crystal & case & functional & S − S(separated reactants) at 298 K and 1 bar [J/(mol K)] & Hirshfeld partial charge summed over the first reactant's atoms [e] \\
\hline
prereaction complex for gas-phase formation of Pt(CH3O)Cl(CO)2 and HCl from PtCl2(CO)2 and CH3OH by protonolysis & spin multiplicity 1 & ωB97X-D3(BJ) & -132.7 & 0.02 \\